{"compound": "monoclinic HfO₂", "space_group": "P2₁/c, No. 14", "system": "molybdenum substitutional on hafnium, charge +1, spin 1/2, about C1 symmetry, nucleus: Hf with 7 O at 2.04 to 2.23 Å, 3.41 Å from the atom with the most spin", "method": "HSE06", "remark": "hardly checked against measurements for such a metal; the isotropic part lacks core polarization", "¹⁷⁷Hf A-tensor eigenvalue of smallest magnitude [MHz]": 22.0, "intermediate-magnitude principal value of the ¹⁷⁷Hf hyperfine tensor [MHz]": 22.6, "¹⁷⁷Hf principal hyperfine coupling constant (largest in magnitude) [MHz]": 25.8}
{"compound": "HfZrO₄", "space_group": "Pc, No. 7", "system": "zirconium–oxygen divacancy, polar orthorhombic phase, Hf and Zr in alternate (001) planes, charge -3, spin 1/2, on the O site with 1 Hf and 2 Zr at a mean 2.11 Å, about C1 symmetry, nucleus: Hf with 7 O at 2.04 to 2.25 Å, 6.07 Å from the atom with the most spin", "method": "HSE06", "remark": "the isotropic part lacks core polarization", "¹⁷⁷Hf A-tensor eigenvalue of smallest magnitude [MHz]": 9.19, "intermediate-magnitude principal value of the ¹⁷⁷Hf hyperfine tensor [MHz]": 9.56, "¹⁷⁷Hf principal hyperfine coupling constant (largest in magnitude) [MHz]": 10.1}
{"compound": "hafnon (HfSiO₄)", "system": "hydrogen in an interstitial position, charge 0, spin 1/2, about C2 symmetry, nucleus: Hf with 8 O at 2.11 to 2.26 Å, 4.14 Å from the atom with the most spin, mean of 2 alike", "method": "HSE06", "remark": "this charge is never the stable one; the isotropic part lacks core polarization", "¹⁷⁷Hf A-tensor eigenvalue of smallest magnitude [MHz]": 11.6, "intermediate-magnitude principal value of the ¹⁷⁷Hf hyperfine tensor [MHz]": 11.6, "¹⁷⁷Hf principal hyperfine coupling constant (largest in magnitude) [MHz]": 14.7}